r2SCAN predicts that the (510) surface of V3W4Mo4 (C2/m) has a surface energy per unit area of 3.39 J/m^2.